Simulation summary

| crystal | symmetry | case | method | remark | result |
|---|---|---|---|---|---|
| clean Si(100)-p(2×2) with buckled dimers | - | O atom (bonded to C) of intact adsorbed CO, at a coverage of 0.85/nm² | r²SCAN on r²SCAN+rVV10 geometries | less sure, as electrons probably drifted into a level that the hole pulls down | Bader charge of O with the core hole (hole charge included) -0.68 e; ΔN_Bader of the adsorbate (core-hole state minus ground state, overestimates charge transfer) 0.90 |
| interstitial N in a heterostructure of monoclinic ZrO2(010) between TiN(001) electrodes carrying 5.5 extra O per square nanometre | - | distance to the outermost electrode plane 0.7 Å, interface 1, sheet density 9.2×10¹³ cm⁻² | DFT-PBEsol | one site in one model; includes a wider rearrangement of the stack; another form of the defect shifts it differently; only its sign was checked against measurements | shift in electron barrier height (positive if the EWF increases) 0.10 eV |
| Al5W | No. 182 | (10-11) surface plane, outer planes as cut: Al/W/Al/W at depths of 0.0/0.3/0.6/0.9 Å | r²SCAN+rVV10//rev-vdW-DF2 | not checked against measurements | work function Φ 4.37 eV |
| fluorinated α-Al2O3(1-102), with 8.2 terminal F and 8.2 bridging F per nm² | - | band of the Al-F stretch of F bonded to Al (the lower in wavenumber of 2 such; 9 modes per cell), 1.2 nm² supercell | DFT-PBEsol | not checked against measurements; rough, from few k-points | absolute IR intensity A per cell (E ∥ surface, both directions summed) 100 km/mol |
| W_n cluster (n = 4) adsorbed on a 1T-phase PtSe2 monolayer | - | not reacted with the substrate | DFT-PBEsol | the same calculation in r2SCAN+rVV10 missed its lab check; rests on an intact structure that is metastable against reacting with the surface; the flat form isn't level | energy of the heaped or upright form less the flat-lying form -0.84 eV |
| cubic diamond (C) | - | W(C), ground-state structure at each charge state q | DFT-HSE06 | - | change in defect formation energy at -1.5% volumetric strain under hydrostatic deformation, charge state -1, Fermi level at the VBM 682 meV; change in defect formation energy at +1.5% volumetric strain under hydrostatic deformation, charge state -1, Fermi level at the VBM -666 meV; formation energy relative to the unstrained crystal at -2% biaxial strain in the (001) plane, most stable orientation, defect charge -1, Fermi energy at the valence band edge 1320 meV; formation energy relative to the unstrained crystal at +2% biaxial strain in the (001) plane, most stable orientation, defect charge -1, Fermi energy at the valence band edge -1916 meV; E_form(ε = -1%) − E_form(ε = 0), uniaxial σ ∥ [110], q = -1, EF = EV, lowest-energy orientation 304 meV; E_form(ε = +1%) − E_form(ε = 0), uniaxial σ ∥ [110], q = -1, EF = EV, lowest-energy orientation -476 meV |
| alpha-quartz SiO2 | - | Al(Si)–V(O) complex, charge +1, atom: O with 3 Si at 1.77 to 1.82 Å, 1.8 Å from the defect | HSE06 ΔSCF on r²SCAN geometries | such values missed their lab check; an unsure alignment | ΔEB(O 1s) relative to the perfect crystal 3.06 eV |
| BN | F-43m | interstitial Mo | G0W0@r²SCAN + r²SCAN relaxation energies | a lower state may be missing; not converged with the cell's size; less sure for a partly filled d or f shell; a charge may not be stable; the host's gap may be too narrow; not checked against measurements | (0/−2) charge transition level above the VBM 6.01 eV |
| amorphous InGaZnO_x (In/Ga/Zn molar ratio 1/3/6) | - | Ga atom (with a share of the trapped electrons; neighbours O at 1.82, 1.90 and 1.91 Å; nearest metal Ga at 2.35 Å; 6.42 Å from the defect) at interstitial H (charge -1; as a hydroxyl; nearest metals Zn at 2.3 Å, Zn at 2.4 Å, Ga at 2.4 Å, Zn at 2.7 Å and Zn at 2.9 Å) | LAK on r²SCAN geometries | such values missed their lab check; a learned potential made the glass; metals trap two of the electrons, and in HSE06 such forms are almost never as stable as charge +1 | C_Q(⁷¹Ga) -24.5 MHz; asymmetry parameter η of the electric field gradient tensor 0.51 |
| Cu/Rh(2 ML)/Ru(0001) (single adatom, pseudomorphic film) | - | - | transition-state theory on PBEsol | not checked against measurements; the added element's arrangement is assumed | adatom hop rate per path along the easy diffusion direction at 25 °C 2.2e+10 s⁻¹; adatom hop rate per path along the easy diffusion direction at 100 °C 5.5e+10 s⁻¹ |
| gaseous Si(NMe2)3(OiPr)⁺ | - | doublet, cation of: tris(dimethylamino)(isopropoxy)silane | ωB97X-D3(BJ) | - | maximum Hirshfeld spin population on a single dimethylamido ligand 0.61; Hirshfeld fragment spin of the propan-2-olato ligand 0.00 |
| a regular Si-O bond near the interface of orthorhombic Hf0.5Zr0.5O2(100) on amorphous SiO2 | - | 0.6 Å into the amorphous SiO2 from interface 1, total charge 0, reaction: among the atoms of Si-O + HF, a step that breaks Hf-O, Hf-O, Si-O, Si-F and O-H and forms Hf-O, Hf-O, Si-F, Si-O and O-H | HSE06 + transition-state theory with a kT/h prefactor | one path at one site in one model; a more direct path may be much lower; may include a change elsewhere in the stack; more than one step, with one saddle converged; not checked against measurements | log10 of the zero-point-energy-corrected forward reaction frequency in Hz (s⁻¹) at 125 °C -13.8; log10 of the zero-point-energy-corrected forward reaction frequency in Hz (s⁻¹) at 400 °C -2.7; common logarithm of the zero-point-corrected back-reaction rate in s⁻¹ at 125 °C 10.6; common logarithm of the zero-point-corrected back-reaction rate in s⁻¹ at 400 °C 11.8 |
| the reaction 2 Ru(acac)3(g) + 12 SiH2Cl2(g) → Ru2Si3(s) + 9 SiCl2(g) + 9 C2H2(g) + 12 CO(g) + 21 H2(g) + 6 HCl(g) | - | acac: acetylacetonate | rev-vdW-DF2 | this method missed its lab check, putting depositions too far uphill | reaction energy (electronic) 53.12 eV; reaction free energy at 200 °C with each gas at 1 bar 18.58 eV; reaction free energy at 300 °C with each gas at 1 bar 12.45 eV; reaction free energy at 400 °C with each gas at 1 bar 6.30 eV |
| Si(001)-(2×1) with spectator H adatoms and a single C atom buried directly below the reaction site | - | reaction SiHCl3(g) → SiHCl2* + Cl* (dissociative adsorption) at the two atoms of one dimer (bare Si and bare Si), surface cell area 2.36 nm² | transition-state theory on HSE06-D3(BJ)//r²SCAN+rVV10 | r2SCAN+rVV10 missed its lab check on barriers | log10 of the rate coefficient in s⁻¹ for crossing the barrier out of the adsorbed state at 800 °C 11.4; log10 of the rate coefficient in s⁻¹ for crossing the barrier out of the adsorbed state at 1000 °C 11.5 |
| bare β-Si3N4(0001) | - | O atom (in OH; bonded to H, and to Si of the surface; donating an H bond to N) of reacted H2O (split into OH (on Si) and H (on N)), coverage 0.67 per nm² | r²SCAN ΔSCF on r²SCAN+rVV10 geometries | its lab check passed, but had no case like this; the surface is metastable, as it has a lower form; other products may be lower | O 1s BE (vs. E_vac of the adsorbate-free surface, one-point calibration to experiment) 537.04 eV |
| amorphous InGaZnO_x (In/Ga/Zn molar ratio 4/2/3) | - | In atom (bonded to 5 O at 2.04 to 2.17 Å), melt-quench model no. 6, without defects | LAK on r²SCAN geometries | such values missed their lab check, which had only other elements; a learned potential made the glass | C_Q(¹¹⁵In) -121 MHz |
| gas-phase insertion Pt(CH3)2(cod) + SiCl2 → Pt(SiCl2CH3)(CH3)(cod) | - | cod: 1,5-cyclooctadiene | PBE0-D3(BJ)//ωB97X-D3(BJ) | the same calculation in ωB97M-V missed its lab check on transition metals' reaction enthalpies | 298 K reaction enthalpy -282.2 kJ/mol |
| polar orthorhombic (Pca21) Hf0.5Zr0.5O2 with Ti on 6.25% of the cation sites | - | (001) film at +1% biaxial strain, one quasi-random Hf15Zr15Ti2O64 cell | r²SCAN+rVV10 | - | volume per cation 33.72 Å3; mean polar off-site displacement of the anion sublattice from fluorite 0.264 angstrom; σ∥ (mean in-plane stress, tensile positive) 3.9 GPa |
| reaction Ti(cyclo[CCHCHCHCHCH])(C6H6)* → Ti(C6H6)* + cyclo[CCHCHCHCHCH]* on Si-terminated C54-TiSi2(111) | - | - | optB88-vdW//rev-vdW-DF2 | the same calculation in rev-vdW-DF2 missed its lab check; the saddle has no imaginary mode on a rigid slab | activation barrier relative to the adsorbed reactant 0.28 eV |
| amorphous Si44N62H26 (a model of SiN:H at 20 at.% H concentration) | - | reaction Si-N + H2 → Si-H + H-N of one molecule with one Si-N bond, site-averaged over 3 representative bonds | PBE0-D3(BJ) on r²SCAN+rVV10 geometries | the same calculation in r2SCAN+rVV10 missed its lab check on reaction energies; the glass is a bond-switching model; at some sites the attacked bond doesn't fully break | ΔEr with respect to the isolated gas molecule and the empty glass host (exothermic if < 0) 1.46 eV |
| tetragonal Hf0.5Zr0.5O2:Sn (P42/nmc, Sn at 6.25% of cations) | - | film constrained in plane to the (001) net of the polar phase, biaxially strained by -2%, own lowest-energy orientation, alloy modeled by one Hf15Zr15Sn2O64 SQS | r²SCAN+rVV10 | the tetragonal cell is distorted, and is tetragonal only on average | mean net Bader charge of Sn 2.60 e; mean net Bader charge of Hf 2.73 e; mean net Bader charge of Zr 2.70 e; mean net Bader charge of O -1.35 e |
| amorphous InGaZnO4 generated with a cooling rate of 3 K/ps | - | O atom (bonded to 1 In and 3 Zn; 3.18 Å from the defect) at interstitial H (charge +1; as a hydroxyl; nearest metals Zn at 2.3 Å, In at 2.7 Å, In at 2.7 Å, In at 2.8 Å and Zn at 3.0 Å) | DFT-r2SCAN | such values missed their lab check; a learned potential made the glass | NQCC C_Q for ¹⁷O -2.61 MHz; asymmetry parameter η of the electric field gradient tensor 0.57 |
| reaction HfFCl2(g) + e⁻ → HfFCl(g) + Cl⁻(g) | - | - | PBE0-D3(BJ)//ωB97X-D3(BJ) | not checked against measurements | thermochemical threshold at 0 K 1.74 eV |
| CH3CNCH2 adsorbed on the Al/Rh-terminated RhAl(110) surface | - | - | RPBE//rev-vdW-DF2 | the same calculation in rev-vdW-DF2 missed its lab check | formation energy referenced to gas-phase CH4, NH3 and H2 4.99 eV |
| interstitial hydrogen near the interface of a HfO2/SiO2 stack on Si0.75Ge0.25(001) strained to the Si lattice | - | 1.6 Å into the amorphous SiO2 from interface 4, the lower (001) face of Si0.75Ge0.25 against SiO2, bonded to 1 O at charge +1, bonded to 1 Si at charge -1, Fermi level at the VBM of Si0.75Ge0.25, against H2 molecules | DFT-r2SCAN | one site in one model; probably a metastable form; the H stays a proton, with its electrons on the stack's own atoms; not checked against measurements | formation energy for a defect charge of 0 1.73 eV |
| Cu(111) (clean surface) | - | reaction HexSH → SH* + C6H13* (HexSH = hexanethiol), 0.88 nm² surface unit cell | RPBE//r²SCAN+rVV10 | not checked against measurements | reaction energy with the products still adsorbed, referenced to the separated reactants 0.80 eV |
| the gas-phase dissociative electron attachment e⁻ + SiFI2 → SiFI + I⁻ | - | - | B2GP-PLYP-D3(BJ)//ωB97X-D3(BJ) | not checked against measurements | thermochemical threshold at 0 K -1.45 eV |
| isolated neutral Zr–I atom pair | - | lowest-energy state found, classical scattering from the repulsive branch, as a function of c.m. collision energy | scalar-relativistic Hartree-Fock | not checked against measurements | momentum-transfer cross section at 100 eV 5.94 Å²; momentum-transfer cross section at 300 eV 3.61 Å²; momentum-transfer cross section at 1000 eV 1.92 Å²; momentum-transfer cross section at 3000 eV 1.03 Å² |
| monoclinic HfO2 | P21/c | Au migration by the interstitial mechanism, path: the lowest for long-range travel, charge +3 | DFT-r2SCAN | not checked against measurements | migration energy barrier 3.84 eV |
| zinc blende GaN with Ca on 4.17% of the cation sites and Si on 4.17% of the cation sites | - | stress-free, one quasi-random Ga44Ca2Si2N48 cell | r²SCAN+rVV10 | not checked against measurements | cell length a 4.505 angstrom |
| gas-phase dissociative electron attachment e⁻ + InCl(NMe2) → In(NMe2)⁻ + Cl | - | - | B2GP-PLYP-D3(BJ)//ωB97X-D3(BJ) | not checked against measurements | thermochemical threshold at 0 K 2.27 eV |
| HfF4(100) | - | ligand transfer F* + Hacac → acac* + HF, which hands acac to a top Hf atom (originally bonded to 6 F), 1.52 nm² cell | rev-vdW-DF2//r²SCAN+rVV10 | not checked against measurements | pre-reaction adsorption energy, negative for a bound state -1.70 eV; energy of reaction between the separated reactants and the separated products -0.91 eV; energy of reaction from the isolated reactants to the adsorbed products, without desorption -1.27 eV; reaction energy of the product desorption step 0.36 eV; ΔE (separated reactants → separated products, most stable surface structure found) -1.00 eV |